According to r²SCAN with semicore states, an O atom (bonded to 3 Ga at 1.80 to 1.96 Å) in glassy Ga2O3 (defect-free, quenched sample 5) (remark: such values missed their lab check; a learned potential made the glass) has a ¹⁷O quadrupolar coupling constant C_Q of 5.52 MHz.
According to HSE06 on r²SCAN geometries, an O atom (bonded to 1 In and 2 Ga; 3.03 Å from the defect) at an O vacancy (charge 0; the missing O was bonded to 1 In and 2 Ga; nearest metals In at 1.4 Å, Ga at 1.5 Å, Ga at 2.5 Å, In at 3.4 Å and Ga at 3.6 Å) in non-crystalline In-Ga oxide of metal composition In:Ga = 1:5 (remark: such values missed their lab check; a learned potential made the glass) has a ¹⁷O quadrupolar coupling constant C_Q of 6.19 MHz.
According to r2SCAN meta-GGA, an O atom (bonded to 1 In, 2 Ga and 1 Zn; 3.44 Å from the defect) at interstitial H (charge +1; as a hydroxyl; nearest metals Zn at 2.4 Å, Ga at 2.4 Å, Zn at 2.6 Å, In at 2.7 Å and Ga at 2.8 Å) in non-crystalline In–Ga–Zn oxide with [In]:[Ga]:[Zn] = 1:1:4 (remark: such values missed their lab check; a learned potential made the glass; includes a lasting rearrangement of the glass) has a ¹⁷O quadrupolar coupling constant C_Q of 2.02 MHz and an EFG asymmetry parameter η of 0.80.
According to LAK on r²SCAN geometries, an O atom (bonded to 3 Ga; 2.78 Å from the defect) at an O vacancy (charge 0; the missing O was bonded to 2 Ga and 1 Zn; nearest metals Zn at 1.3 Å, Ga at 1.5 Å, Ga at 2.9 Å, Ga at 3.2 Å and Ga at 3.3 Å) in non-crystalline In–Ga–Zn oxide with [In]:[Ga]:[Zn] = 1:4:1 (remark: such values missed their lab check; a learned potential made the glass) has a ¹⁷O quadrupolar coupling constant C_Q of 5.66 MHz.
At the LAK on r²SCAN geometries level, an O atom (bonded to 2 Ga and 1 Zn; 3.40 Å from the defect) at an O vacancy (charge 0; the missing O was bonded to 1 In and 2 Zn; nearest metals Zn at 1.8 Å, In at 1.8 Å, Zn at 1.8 Å, In at 3.4 Å and In at 3.4 Å) in non-crystalline In–Ga–Zn oxide with [In]:[Ga]:[Zn] = 1:3:2 (remark: such values missed their lab check; a learned potential made the glass) shows a ¹⁷O quadrupolar coupling constant C_Q of 4.64 MHz.
At the r²SCAN with semicore states level, an O atom (bonded to 1 In and 2 Ga at 1.87 to 2.16 Å) in non-crystalline In–Ga–Zn oxide with [In]:[Ga]:[Zn] = 3:1:1 (defect-free, quenched sample 8) (remark: such values missed their lab check; a learned potential made the glass) shows a ¹⁷O quadrupolar coupling constant C_Q of 5.19 MHz.
At the r2SCAN meta-GGA level, an O atom (bonded to 1 In, 1 Ga and 1 Zn; 3.04 Å from the defect) at interstitial H (charge -1; as H on metal; nearest metals Ga at 1.7 Å, Zn at 1.7 Å, Zn at 2.7 Å, Ga at 3.3 Å and Ga at 3.3 Å) in glassy InGaZnO4 (remark: such values missed their lab check; a learned potential made the glass; usually not the lowest form at this charge; includes a lasting rearrangement of the glass) shows a ¹⁷O quadrupolar coupling constant C_Q of 5.13 MHz and an EFG asymmetry parameter η of 0.57.
At the LAK on r²SCAN geometries level, an O atom (bonded to 2 Ga and 2 Zn at 1.81 to 2.48 Å) in non-crystalline Ga-Zn oxide of metal composition Ga:Zn = 1:1 (defect-free, quenched sample 7) (remark: such values missed their lab check; a learned potential made the glass) shows a ¹⁷O quadrupolar coupling constant C_Q of 4.15 MHz.
According to r2SCAN meta-GGA, an O atom (bonded to 2 Ga and 1 Zn; 3.57 Å from the defect) at interstitial H (charge +1; as a hydroxyl; nearest metals Zn at 2.3 Å, Zn at 2.4 Å, Ga at 2.4 Å, Ga at 2.5 Å and In at 3.0 Å) in non-crystalline In–Ga–Zn oxide with [In]:[Ga]:[Zn] = 2:3:1 (remark: such values missed their lab check; a learned potential made the glass; the sign means little, as η is near 1) has a ¹⁷O quadrupolar coupling constant C_Q of -3.62 MHz and an EFG asymmetry parameter η of 0.94.
According to LAK on r²SCAN geometries, an O atom (bonded to 1 In and 2 Ga; 1.72 Å from the defect) at interstitial H (charge -1; as a hydroxyl; nearest metals Ga at 2.5 Å, In at 2.6 Å, Ga at 2.8 Å, In at 2.9 Å and Ga at 2.9 Å) in non-crystalline In-Ga oxide of metal composition In:Ga = 1:2 (remark: such values missed their lab check; a learned potential made the glass; metals trap two of the electrons, and in HSE06 such forms are almost never as stable as charge +1; includes a lasting rearrangement of the glass; the sign means little, as η is near 1) has a ¹⁷O quadrupolar coupling constant C_Q of -3.92 MHz.
At the HSE06 on r²SCAN geometries level, an O atom (bonded to 1 In and 3 Zn; 3.79 Å from the defect) at interstitial H (charge +1; as a hydroxyl; nearest metals Zn at 2.3 Å, Zn at 2.5 Å, Zn at 2.5 Å, In at 2.6 Å and Zn at 2.7 Å) in non-crystalline In-Zn oxide of metal composition In:Zn = 1:2 (remark: such values missed their lab check; a learned potential made the glass; the sign means little, as η is near 1) shows a ¹⁷O quadrupolar coupling constant C_Q of -2.79 MHz.
At the HSE06 on r²SCAN geometries level, an O atom (bonded to 3 In and 1 Ga; 2.86 Å from the defect) at an O vacancy holding one H (charge -1; as H on metal; the missing O was bonded to 2 In and 2 Ga; nearest metals Ga at 1.9 Å, In at 2.1 Å, In at 2.2 Å, Ga at 2.3 Å and Ga at 3.6 Å) in non-crystalline In-Ga oxide of metal composition In:Ga = 1:1 (remark: such values missed their lab check; a learned potential made the glass; metals trap two of the electrons, and in HSE06 such forms are almost never as stable as charge +1; the sign means little, as η is near 1) shows a ¹⁷O quadrupolar coupling constant C_Q of 1.67 MHz.
At the HSE06 on r²SCAN geometries level, an O atom (bonded to 2 Ga and 2 Zn; 3.70 Å from the defect) at an O vacancy holding one H (charge -1; as H on metal; the missing O was bonded to 2 Ga and 1 Zn; nearest metals Ga at 1.6 Å, Zn at 1.8 Å, Ga at 3.1 Å, Zn at 3.4 Å and Ga at 3.5 Å) in non-crystalline Ga-Zn oxide of metal composition Ga:Zn = 2:1 (remark: such values missed their lab check; a learned potential made the glass; metals trap two of the electrons) shows a ¹⁷O quadrupolar coupling constant C_Q of -2.63 MHz.
According to r²SCAN with semicore states, an O atom (bonded to 3 In at 2.08 to 2.14 Å) in non-crystalline In-Zn oxide of metal composition In:Zn = 5:1 (defect-free, quenched sample 5) (remark: such values missed their lab check; a learned potential made the glass; the sign means little, as η is near 1) has a ¹⁷O quadrupolar coupling constant C_Q of 4.27 MHz.
At the r²SCAN with semicore states level, an O atom (bonded to 1 In and 3 Zn at 1.90 to 2.19 Å) in non-crystalline In–Ga–Zn oxide with [In]:[Ga]:[Zn] = 2:1:3 (defect-free, quenched sample 7) (remark: such values missed their lab check; a learned potential made the glass) shows a ¹⁷O quadrupolar coupling constant C_Q of -2.47 MHz.
According to r²SCAN with semicore states, an O atom (bonded to 2 In and 1 Ga at 1.81 to 2.16 Å) in amorphous In-Ga oxide (In:Ga = 3:1) (defect-free, quenched sample 7) (remark: such values missed their lab check; a learned potential made the glass) has a ¹⁷O quadrupolar coupling constant C_Q of 5.56 MHz.
According to r2SCAN meta-GGA, an O atom (bonded to 2 In and 2 Zn; 3.38 Å from the defect) at an O vacancy with one H 3.9 Å away (charge -1; as H on metal; the missing O was bonded to 1 In, 2 Ga and 1 Zn; the metals nearest to the vacant site are Ga at 1.8 Å, In at 2.0 Å, In at 2.2 Å, Zn at 2.5 Å and In at 3.2 Å) in non-crystalline In–Ga–Zn oxide with [In]:[Ga]:[Zn] = 1:2:1 (remark: such values missed their lab check; a learned potential made the glass; the structure isn't a minimum in HSE06; metals trap two of the electrons, and in HSE06 such forms are almost never as stable as charge +1; the sign means little, as η is near 1) has a ¹⁷O quadrupolar coupling constant C_Q of -1.78 MHz and an EFG asymmetry parameter η of 0.96.
According to r²SCAN with semicore states, an O atom (bonded to 3 In and 1 Zn at 2.02 to 2.38 Å) in non-crystalline In-Zn oxide of metal composition In:Zn = 2:1 (defect-free, quenched sample 7) (remark: such values missed their lab check; a learned potential made the glass) has a ¹⁷O quadrupolar coupling constant C_Q of 4.20 MHz.
At the HSE06 on r²SCAN geometries level, an O atom (bonded to 4 Zn; 2.84 Å from the defect) at an O vacancy holding one H (charge +1; as H on metal; the missing O was bonded to 2 In and 1 Zn; nearest metals Zn at 2.0 Å, In at 2.1 Å, In at 2.5 Å, Zn at 2.8 Å and Zn at 3.2 Å) in amorphous In-Zn oxide (In:Zn = 1:5) (remark: such values missed their lab check; a learned potential made the glass) shows a ¹⁷O quadrupolar coupling constant C_Q of -1.99 MHz.
According to r2SCAN meta-GGA, an O atom (bonded to 1 Ga and 2 Zn; 2.98 Å from the defect) (the lower in coupling of 2 such) at an O vacancy with one H 4.0 Å away (charge -1; as H on metal; the missing O was bonded to 1 Ga and 2 Zn; the metals nearest to the vacant site are Zn at 1.4 Å, Zn at 1.7 Å, Ga at 2.1 Å, Ga at 3.1 Å and Zn at 3.2 Å) in non-crystalline Ga-Zn oxide of metal composition Ga:Zn = 1:2 (remark: such values missed their lab check; a learned potential made the glass; metals trap two of the electrons, and in HSE06 such forms are almost never as stable as charge +1) has a ¹⁷O quadrupolar coupling constant C_Q of -3.66 MHz and an EFG asymmetry parameter η of 0.88.
At the HSE06 on r²SCAN geometries level, an O atom (bonded to 3 In and 1 Zn; 2.71 Å from the defect) at an O vacancy holding two H (charge 0; as two H on metals; the missing O was bonded to 3 In and 1 Zn; nearest metals In at 2.0 Å, Zn at 2.1 Å, In at 2.2 Å, In at 2.3 Å and Zn at 3.6 Å) in non-crystalline In–Ga–Zn oxide with [In]:[Ga]:[Zn] = 2:1:2 (remark: such values missed their lab check; a learned potential made the glass) shows a ¹⁷O quadrupolar coupling constant C_Q of -2.67 MHz.
At the r²SCAN with semicore states level, an O atom (bonded to 3 In and 1 Zn at 2.11 to 2.15 Å) in non-crystalline In–Ga–Zn oxide with [In]:[Ga]:[Zn] = 3:2:1 (defect-free, quenched sample 4) (remark: such values missed their lab check; a learned potential made the glass) shows a ¹⁷O quadrupolar coupling constant C_Q of 2.83 MHz.
According to HSE06 on r²SCAN geometries, an O atom (bonded to 4 Zn; 3.07 Å from the defect) at an O vacancy holding two H (charge 0; as two H on metals; the missing O was bonded to 4 Zn; nearest metals Zn at 1.6 Å, Zn at 2.1 Å, Zn at 2.1 Å, Zn at 2.7 Å and Zn at 3.5 Å) in non-crystalline Ga-Zn oxide of metal composition Ga:Zn = 1:5 (remark: such values missed their lab check; a learned potential made the glass; includes a lasting rearrangement of the glass) has a ¹⁷O quadrupolar coupling constant C_Q of -1.26 MHz.
According to r2SCAN meta-GGA, an O atom (bonded to 2 In and 1 Ga; 2.70 Å from the defect) at interstitial H (charge -1; as a hydroxyl; nearest metals Ga at 2.4 Å, In at 2.5 Å, In at 2.7 Å, In at 2.9 Å and In at 3.0 Å) in non-crystalline In-Ga oxide of metal composition In:Ga = 2:1 (remark: such values missed their lab check; a learned potential made the glass; the structure isn't a minimum in HSE06; it may ionize in a larger cell; metals trap two of the electrons, and in HSE06 such forms are almost never as stable as charge +1) has a ¹⁷O quadrupolar coupling constant C_Q of 4.41 MHz and an EFG asymmetry parameter η of 0.20.